First-principles data

When manganese thiogallate (MnGa2S4) in Pm is calculated with r2SCAN meta-GGA, the electron density-of-states effective mass is 0.78 m₀, the Nc at 300 K is 1.7e+19 per cm³, the energy distance to the next-lowest conduction band with the same spin orientation is 0.14 eV, the effective mass of holes is 1.1 m₀, the density of states effective mass of holes is 2.4 m₀ and the NV (300 K) is 9.2e+19 per cm³.

When Ba4Eu4Zn3PtO15 in P63mc is calculated with r2SCAN meta-GGA, the NN Zn–O separation is 1.92 Å, the NN Pt–O separation is 1.99 Å, the NN Eu–O separation is 2.31 Å and the NN Ba–O separation is 2.73 Å.

We ran HSE06 hybrid DFT on cubic hafnium oxide in Fm-3m and found that its theoretical bandgap is 5.41 eV. Measurements on HfO2 (monoclinic, P21/c) find a band gap of 5.7 eV.

We ran r2SCAN meta-GGA on Ca2CeH8 in Immm and found that its splitting of the top two valence bands is 0.12 eV.

When chromium vanadate (CrVO4) in P2/c is calculated with r2SCAN+U shifted to the HSE06 gap, the theoretical offset of the absorption onset above the band gap is 0.20 eV, the threshold energy for direct absorption of 10 per micrometer is 2.53 eV, the direct contribution to the absorption coefficient at 589 nm is 0.00 per μm and the limiting efficiency of a 0.5-micrometre-thick solar cell based on the direct absorption spectrum is 14.0 %.

We ran r2SCAN meta-GGA on Dy1 In1 Rh1 in P-62m and found that its unscreened free-carrier plasma energy ħω_p is 3.45 eV, its minimum unscreened ħω_p over polarizations is 2.94 eV, its lowest plasmon frequency is 13.20 eV, its total solar absorptance of an opaque surface is 40 %, its luminous transmittance of a 10 nm thick film is 28 % and its energy width ΔE of the hyperbolic window is 0.00 eV.

When Ga1 Hf1 Pd1 in P-62c is calculated with r2SCAN meta-GGA, the bulk modulus is 158 GPa.

When Cu3 Ga3 Se2 Te4 in C2 is calculated with r2SCAN+rVV10, the ∂Eg/∂p is 65.1 meV/GPa, the theoretical band-gap deformation potential dE_g/d ln V is -4.03 eV, the theoretical hydrostatic deformation potential of the lowest direct gap (dE/d ln V) is -4.03 eV and the bulk modulus (K) is 61.9 GPa.

We ran r2SCAN+U on Ba2 F8 W1 in C2/m and found that its mean atomic spin moment of tungsten including its induced spin density is 2 μB.

We ran r2SCAN+rVV10 on Cs1 Te4 Yb1 in P4/nbm and found that its fractional change in magnetic moment per fractional change in volume is -0.26 and its bulk modulus (K) is 28.5 GPa.

When Br4 Tl1 Y1 in C2/m is calculated with r2SCAN+rVV10, the density of states effective mass of holes is 1.4 m₀, the NV (300 K) is 4.3e+19 per cm³ and the splitting of the top two valence bands is 0.51 eV.

When Au2 Hf1 Zn8 in Immm is calculated with r2SCAN meta-GGA, the volume is 16.0 Å³ per atom.